Calculated properties

We ran rev-vdW-DF2 on MoOCl3(ads) on Zn-precovered Mo(110) with an Zn areal density of 14.3 × 10^14 cm⁻² (lateral cell area: 1.12 nm²) (remark: this method missed its lab check on clean surfaces) and found that its adsorption energy (negative if bound) is -1.80 eV. We ran PBE0-D3(BJ)//ωB97X-D3(BJ) on the gas-phase abstraction W((CH3)3CN)2(N(CH3)2)2 + CH3 → W(CH3C(CH2)(CH3)N)((CH3)3CN)(N(CH3)2)2 + CH4 (remark: the same calculation in ωB97M-V missed its lab check on activation energies) and found that its activation enthalpy at 298 K (from separated reactants, doublet path) is 34.4 kJ/mol. When the reaction Ti-O + H2S → Ti-SH + H-O of one molecule with one Ti-O bond in TiO2 glass (reactant state with the molecule at one representative scissile bond (1.96 Å), target Ti centre bound to 6 O, leaving-group O bound to 3 Ti at 99° and 102° to the scissile bond) is calculated with r²SCAN+rVV10 (remark: a learned potential made the glass; other bonds change too), the distance from the attacked Ti to the leaving O is 2.03 Å, the distance from the attacked Ti to the molecule's S is 2.57 Å, the distance from the molecule's S to the transferred H is 1.34 Å and the distance from the leaving O to the transferred H is 3.71 Å. When a silicon–calcium defect pair (Si_{Y}–Ca_{Y}) in C-type yttrium oxide (charge +1, C1 symmetry, atom: the defect's Si, with 4 O as neighbours) is calculated with DFT-r2SCAN, the single-atom (Einstein) wavenumber (stiffest axis, with all other atoms held) is 601 cm-1, the single-atom (Einstein) wavenumber (middle axis, with all other atoms held) is 575 cm-1 and the single-atom (Einstein) wavenumber (softest axis, with all other atoms held) is 554 cm-1. We ran DD-PBE0 on HSE06 geometries on a vacancy–silicon defect pair (V_{O}–Si_{Hf}) in ferroelectric orthorhombic hafnium oxide (charge +1, spin 1/2, on the O site with 4 Hf at a mean 2.18 Å, about C1 symmetry, nucleus: Hf with 6 O at 2.05 to 2.24 Å, 3.37 Å from the atom with the most spin) (remark: hardly checked against measurements for such a metal; the electron may be partly the host's own; the orbital term is left out, and may be large; the isotropic part lacks core polarization) and found that its isotropic ¹⁷⁷Hf hyperfine coupling a is 22.2 MHz and its axial ¹⁷⁷Hf hyperfine coupling b (A∥ = a + 2b) is 7.41 MHz. When a metal with a share of the trapped electrons at an O vacancy holding one H (charge -1; with two electrons trapped on metals) in amorphous indium gallium oxide with an atomic In:Ga ratio of 3:1 is calculated with HSE06 on r²SCAN geometries (remark: such values missed their lab check, which had only other elements; a learned potential made the glass; most sites may ionize in a larger cell; some sites aren't minima in HSE06; some sites include a lasting rearrangement of the glass; most sites are probably less stable than at charge +1), the size of the quadrupole coupling C_Q of ¹¹⁵In (mean over the 6 sites where it's bonded to 5 O) is 154 MHz. When the reaction SiH3(g) + H* → SiH4(g) (abstraction by a radical) at a surface Si atom on H:3C-SiC(001) (2×1 reconstruction) (lateral cell area of 1.52 nm²) is calculated with ωB97M-V//r²SCAN+rVV10 (remark: r2SCAN+rVV10 missed its lab check on barriers; a barrierless path may exist), the activation barrier (from the adsorbed state) is 0.36 eV, the transition-state energy (relative to the separated reactants) is 0.08 eV, the reverse barrier (from the adsorbed products) is 0.47 eV and the overall barrier (largest rise from any state to a later one, desorption included) is 0.36 eV. When the defect pair of copper and off-center chlorine, each replacing one ruthenium atom, in hexagonal ruthenium [P6_3/mmc, No. 194] (3.68 Å pair in a 96-site cell, parent sites 4.27 Å apart, 3 host atoms common to both first shells, Cl–Ru coordination number 3) is calculated with DFT-r2SCAN, the shortest Cl-Ru distance is 2.28 Å and the displacement of Cl off the lattice site is 0.58 Å. We ran DFT-r2SCAN on one extra Ir atom in phosphosilicate glass whose P:Si atomic ratio is 1:8 (averaged over cells with only the lowest-energy site of each counted) (remark: not checked against measurements; the glass is a bond-switching model; inside a band) and found that its transition level above valence band (+3/+2) is -0.54 eV. When Na on Al's site in wurtzite AlN [P63mc] (net spin 1 μB at charge -1 and 0 μB at charge -2) is calculated with DD-r²SCAN (remark: such values missed their lab check), the relaxation energy (charge -1, from the geometry of charge -2) is 0.79 eV, the Huang Rhys factor (charge -1, from the geometry of charge -2) is 12, the effective phonon energy (charge -1, along the -1/-2 configuration coordinate) is 59 meV, the relaxation energy (charge -2, from the geometry of charge -1) is 0.88 eV, the Huang Rhys factor (charge -2, from the geometry of charge -1) is 12 and the effective phonon energy (charge -2, along the -1/-2 configuration coordinate) is 65 meV. When Zn_{i} diffusion in hexagonal Ta2AlC [P6_3/mmc, No. 194] is calculated with DFT-r2SCAN, the magnetic moment of Zn (in the lowest state) is 0 μB, the relaxation volume (in the lowest state) is 9.8 Å³, the shortest Zn-Al distance (in the lowest state) is 2.27 Å and the shortest Zn-Ta distance (in the lowest state) is 2.80 Å. When tin replacing phosphorus in gallium phosphide (charge 0, spin 1/2, about C1 symmetry, nucleus: P with 4 Ga at 2.33 to 2.37 Å, 3.97 Å from the atom with the most spin) is calculated with DFT-HSE06 (remark: the isotropic part lacks core polarization), the isotropic ³¹P hyperfine coupling a is 22.5 MHz and the axial ³¹P hyperfine coupling b (A∥ = a + 2b) is 13.6 MHz. When the band of the Si-O stretch of OH bonded to Si (mixed with the motion of the slab's own bonds; bend of OH bonded to Si; the higher in wavenumber of 2 such; 6 modes per cell) at the reacting site after the step O-H* + MoOCl4 → O-MoOCl3* + HCl on hydroxylated (101) face of α-cristobalite SiO2 with 4.9 OH nm⁻² present as single silanols (A_cell = 1.6 nm²) is calculated with r²SCAN+rVV10 (remark: not checked against measurements; the product may have lower forms), the infrared intensity (per cell, field normal to the surface) is 750 km/mol. When an extra Sn atom in hydrogenated amorphous silicon carbonitride (SiCN:H) with 21% H (charge +1, Fermi level at mid-gap, mean over cells' lowest sites) is calculated with HSE06 on r²SCAN geometries (remark: not checked against measurements; the glass is a bond-switching model; the guest binds to a flaw of the glass in some cells; the glass settled further in some cells; charge or spin leaves the guest in some cells), the solution energy (against a free Sn atom) is -0.51 eV. We ran rev-vdW-DF2 on solid Mo(C11H19N2)2(NtBu)Cl2 (C11H19N2 has SMILES CC(C)(C)c1cc(C(C)(C)C)[n-]n1) (molecular crystal in P21/c with Z = 4 in the primitive cell, ordered approximant of a disordered structure) (remark: this method missed its lab check on differences between like compounds; this functional's sublimation energies depend on the pseudopotentials) and found that its static sublimation energy (no vibrations) is 168.1 kJ/mol, its sublimation enthalpy at 298 K (estimated as the static energy minus 2RT) is 163.1 kJ/mol, its energy to separate the crystal into unrelaxed molecules is 179.3 kJ/mol and its energy change of a free molecule on relaxing from its shape in the crystal is -11.2 kJ/mol. We ran PW6B95-D3(BJ)//ωB97X-D3(BJ) on the reactant complex of the gas-phase oxidative addition WCp2 + N2H4 → W(NH2)2Cp2 (multiplicity = 3) (remark: not checked against measurements; strong spin-orbit coupling is left out) and found that its enthalpy at 298 K relative to the separated reactants is -16.3 kJ/mol. We ran r²SCAN+rVV10 on one H2 molecule in Y2Si2O7 glass (at one cell's bottleneck, in a ring of 2 Y, 3 Si and 5 O atoms, centred 1.72 Å from the nearest atom of the undisturbed glass, closest contact H to O 2.18 Å) (remark: not checked against measurements; a learned potential made the glass) and found that its barrier to permeation (highest point of the easiest path through the glass, relative to the free gas) is 1.12 eV, its barrier to diffusion (highest point of the easiest path through the glass, relative to the lowest site) is 1.20 eV and its zero-point correction to the barrier to permeation is 0.17 eV. When the removal of one surface atom as Ir(g) on iridium (111) surface, bare before adsorption, with 5.2 × 10¹⁴ O atoms/cm² adsorbed (A = 0.76 nm² per surface cell) is calculated with r²SCAN+rVV10 (remark: not checked against measurements; an upper bound), the removal energy (at the easiest site found, with any ligands taken from the surface) is 8.67 eV. We ran HSE06 ΔSCF on r²SCAN+rVV10 geometries on a C atom (in C3H10NOSn; bonded to 3 H and N; one of 2 alike) of the adsorbed product of the step O-SnMe(NMe2)2* + H2O → O-SnMe(NMe2)(OH)* + HNMe2 (earlier: SnMe(NMe2)3 binds at O-H and loses NMe2 as HNMe2) on amorphous InGaZnO4 with 6.9 OH per nm² (coverage 0.86 per nm²) (remark: its lab check passed, but had no case like this; one small patch, and a learned potential made the glass; the surface is metastable, as it has a lower form; the product may have lower forms) and found that its core-level C 1s binding energy (from the vacuum level of the adsorbate-free surface, calibrated to one measured line) is 290.73 eV. We ran HSE06 on r²SCAN geometries on an O atom (neighbours Zn at 2.00 Å (which has 4 O), In at 2.11 Å (5 O), In at 2.17 Å (5 O), In at 2.26 Å (4 O); 2.55 Å from the defect) at an O vacancy with one H 2.4 Å away (charge 0; as H on metal; the missing O was bonded to 2 In and 2 Zn; the metals nearest to the vacant site are In at 1.8 Å, In at 2.0 Å, In at 2.5 Å, Zn at 2.5 Å and Zn at 2.8 Å) in amorphous In-Ga-Zn oxide (In:Ga:Zn = 5:1:6) (remark: not checked against measurements; a learned potential made the glass; it may ionize in a larger cell; this form is never the stable one in HSE06) and found that its isotropic ¹⁷O hyperfine coupling is -43.2 MHz, its principal ¹⁷O hyperfine value (smallest in size) is -34.4 MHz, its principal ¹⁷O hyperfine value (middle in size) is -34.8 MHz and its principal ¹⁷O hyperfine value (largest in size) is -60.3 MHz. When the reaction AlH3(N(CH3)3)* → AlH3* + N(CH3)3* on Al/Ir-terminated IrAl(110) precovered with 2.9 PF3 per nm² (lateral cell area: 1.02 nm²) is calculated with rev-vdW-DF2 (remark: this method missed its lab check on clean surfaces' barriers; only an estimate, as no saddle converged), the energy of the transition state relative to the gas-phase reactant is -2.39 eV and the energy of the transition state less that on the clean surface, both relative to the gas is 0.38 eV. When the (01-12) surface plane of hexagonal cobalt [P6_3/mmc, No. 194] (16.0 Å thick slab, relaxed (1×1) surface cell, cleaved between planes 0.97 Å apart, topmost Co atom) is calculated with DFT-PBEsol, the outward displacement from the bulk site is -0.11 Å, the lateral displacement from the bulk site is 0.04 Å, the Bader charge is 0.00 e, the shortest Co-Co distance is 2.351 Å and the atomic magnetic moment is 1.85 μB. When the first transition state in the aqueous cleavage of the Ti-O bond of TiF3-OSi(OH)3 (a cluster model of a silicate of Ti) by HF with H3O⁺ (3 further explicit waters, etchant at 1 mol/L, its parts already together, a path on which the metal first binds the new group; at this point: Ti-F forms and H transfer) is calculated with ωB97M-V/SMD//B3LYP-D4, the Ti-O Wiberg bond order (bond to the leaving group) is 0.89, the intrinsic atomic orbital charge on the central Ti is 1.66 e, the intrinsic atomic orbital charge on the leaving O is -0.89 e and the Ti-F Wiberg bond order (forming bond) is 0.06. When polar orthorhombic (Pca21) ZrO2 with Nd on 6.25% of the cation sites and compensating vacancies on 1.56% of the O sites ((111) epitaxial film, biaxial strain of -2%, alloy modelled by one Zr30Nd2O63 SQS, spatially uniform switching where the spacer layers turn polar and the polar layers turn into spacers) is calculated with r²SCAN+rVV10 (remark: this method missed its lab check; real films switch at far lower fields), the intrinsic coercive field from the path's steepest slope (forward) is 6.7 MV/cm and the intrinsic coercive field from the path's steepest slope (backward) is 3.7 MV/cm. When the reaction Si-O + HBr → Si-Br + H-O of one molecule with one Si-O bond in Hf2Si2O5N2 glass (one site chosen for a low-lying TS, d(Si–O) = 1.64 Å, ∠Si–O–Si = 135°, 4 O on the attacked Si, 2 Si on the leaving O) is calculated with rev-vdW-DF2 on r²SCAN+rVV10 geometries (remark: the same calculation in r2SCAN+rVV10 missed its lab check on reaction energies; a learned potential made the glass; other bonds change too; the search is unsure in glasses with a metal; the molecule splits at another bond first), the reaction energy (from the free gas and the empty glass, negative if favourable) is 0.86 eV. We ran PBEsol ΔSCF on r²SCAN+rVV10 geometries on a surface N atom (bonded to H and 2 Si; 0.3 Å below the adsorbate-free surface's top heavy atom) beside reacted Ta(NMe2)5 (split into C8H23N4Ta (on N and Si), H (on N) and C2H6N (on Si)) on bare (0001) face of beta-Si3N4 (areal coverage of 0.67 per square nanometer) (remark: its lab check passed, but had no case like this; the surface is metastable, as it has a lower form; other products may be lower) and found that its core-level N 1s binding energy (from the vacuum level of the adsorbate-free surface, calibrated to one measured line) is 403.52 eV and its core-level N 1s binding-energy shift (relative to the substrate's own line) is 0.71 eV. We ran BEEF-vdW on rev-vdW-DF2 geometries on an ordered monolayer of the phosphonic acid C6H6F9O3P (R-PO(OH)2 → RPO3H* + H*, R = 1H,1H,2H,2H-perfluorohexyl, H* on a surface anion) on clean wz-ZnO(10-10) surface (remark: this kind of calculation missed its lab check) and found that its packing density with the lowest energy per molecule (out of 1.99, 2.39 and 2.98) is 2.98 molecules/nm². When an isolated Sn adatom on O-terminated TiN(111) (a full O monolayer in place of the next N layer) is calculated with transition-state theory on RPBE with r²SCAN+rVV10's prefactor (remark: the same calculation in r2SCAN+rVV10 missed its lab check on barriers; an idealized termination), the rate per path of hopping in the easiest direction (25 °C) is 8.7e+07 s⁻¹, the rate per path of hopping in the easiest direction (100 °C) is 6.9e+08 s⁻¹, the rate per path of hopping in the easiest direction (250 °C) is 7.3e+09 s⁻¹ and the rate per path of hopping in the easiest direction (400 °C) is 2.7e+10 s⁻¹. We ran one-shot HSE06 on r²SCAN+rVV10 orbitals and geometries on a free-standing (111) slab of monoclinic (P21/c) HfO2 with 6 cation layers (Hf-site Al doping in the second metal layer, 2 Al and 1 vacant O site per 49 Å² of film, uncapped) (remark: not checked against measurements) and found that its solution energy (taking up corundum and giving off monoclinic HfO2) is 1.008 eV per Al. When the nearest metal to an H on metal at an O vacancy holding two H (charge 0) in amorphous Ga-Zn oxide (Ga:Zn = 2:1) is calculated with HSE06 ΔSCF on r²SCAN geometries (remark: not checked against measurements; a learned potential made the glass), the core-level Ga 2p binding-energy shift (relative to its element's mean in the defect-free film, mean over 15 sites where that is Ga) is -0.11 eV, the core-level Ga 2p binding-energy shift (relative to its element's mean in the defect-free film, lowest of 15 sites where that is Ga) is -0.76 eV, the core-level Ga 2p binding-energy shift (relative to its element's mean in the defect-free film, highest of 15 sites where that is Ga) is 0.45 eV and the scatter (1σ) of the core-level Ga 2p binding-energy shift (over 15 sites where that is Ga) is 0.35 eV. When an O atom (neighbours Ga at 1.83 Å (which has 4 O), Ga at 1.84 Å (4 O), Zn at 1.96 Å (4 O)) in amorphous gallium zinc oxide with an atomic Ga:Zn ratio of 1:5 (quenched, defect-free, sample ID 4, 1 eV broadening applied, energy calibrant: measured ZnO peak) is calculated with LAK with a full core hole on r²SCAN geometries (remark: such values missed their lab check; a learned potential made the glass), the onset of the O K-edge absorption (where the cross-section reaches 0.25 Mb) is 532.44 eV, the centroid of the O K-edge absorption (over 528 to 548 eV) is 538.88 eV, the peak energy of the O K-edge absorption (1st of 3 peaks) is 534.6 eV, the peak energy of the O K-edge absorption (2nd of 3 peaks) is 537.6 eV and the peak energy of the O K-edge absorption (3rd of 3 peaks) is 541.3 eV. When zinc blende ZnO doped with Sn on 4.17% of cation sites, charge-compensated by cation vacancies on 4.17% of cation sites (σ = 0, single SQS configuration, Zn44Sn2O48) is calculated with HSE06 on r²SCAN+rVV10 geometries (remark: this method missed its lab check), the theoretical band gap (counting any defect levels) is 1.94 eV.